At the r²SCAN+D3(BJ) level, CuSiO₃ [No. 51] (-1% isotropic strain within the (001) plane) (remark: not the ground state) shows a longest distance from O to its first shell of neighbours of 1.656 Å and a strain normal to the (001) plane of 1.289 %.